Calculated properties

* amorphous gallium-zinc oxide (2:1 Ga:Zn), Ga atom (bonded to 4 O at 1.81 to 1.86 Å), no defects, quench #3: r2SCAN with semicore states (remark: such values missed their lab check; a learned potential made the glass) ⁷¹Ga quadrupole coupling C_Q (eQV_zz/h) -10.6 MHz
* amorphous Ga2O3, Ga atom (bonded to 5 O; 3.13 Å from the defect) at an O vacancy holding two H (charge +2; as one H on metal and a hydroxyl; the missing O was bonded to 3 Ga; nearest metals Ga at 1.8 Å, Ga at 1.8 Å, Ga at 2.3 Å, Ga at 2.9 Å and Ga at 3.3 Å): HSE06 on r2SCAN geometries (remark: such values missed their lab check; a learned potential made the glass) ⁷¹Ga quadrupole coupling C_Q (eQV_zz/h) -18.5 MHz
* amorphous indium-gallium oxide (1:5 In:Ga), Ga atom (bonded to 4 O; 3.36 Å from the defect) at an O vacancy (charge +2; the missing O was bonded to 3 Ga; nearest metals Ga at 2.0 Å, Ga at 2.0 Å, Ga at 2.3 Å, Ga at 2.8 Å and Ga at 3.0 Å): LAK on r2SCAN geometries (remark: such values missed their lab check; a learned potential made the glass) ⁷¹Ga quadrupole coupling C_Q (eQV_zz/h) -15.7 MHz
* amorphous indium-gallium oxide (1:2 In:Ga), Ga atom (bonded to 4 O; to 5 O without the defect; 3.63 Å from the defect) at interstitial H (charge +1; as a hydroxyl; nearest metals Ga at 2.2 Å, Ga at 2.4 Å, Ga at 2.5 Å, In at 2.9 Å and Ga at 3.3 Å): r2SCAN (remark: such values missed their lab check; a learned potential made the glass) ⁷¹Ga quadrupole coupling C_Q (eQV_zz/h) 24.9 MHz, electric-field-gradient (EFG) asymmetry η 0.34
* amorphous gallium-zinc oxide (5:1 Ga:Zn), Ga atom (bonded to 4 O at 1.80 to 1.93 Å), no defects, quench #7: r2SCAN with semicore states (remark: such values missed their lab check; a learned potential made the glass) ⁷¹Ga quadrupole coupling C_Q (eQV_zz/h) -21.1 MHz
* a-InGaZnO (In:Ga:Zn = 2:3:1), Ga atom (bonded to 4 O; 3.43 Å from the defect) at an O vacancy (charge 0; the missing O was bonded to 1 In, 2 Ga and 1 Zn; nearest metals In at 1.6 Å, Ga at 1.7 Å, Ga at 2.3 Å, Zn at 2.8 Å and Ga at 3.4 Å): r2SCAN (remark: such values missed their lab check; a learned potential made the glass) ⁷¹Ga quadrupole coupling C_Q (eQV_zz/h) 17.2 MHz, electric-field-gradient (EFG) asymmetry η 0.75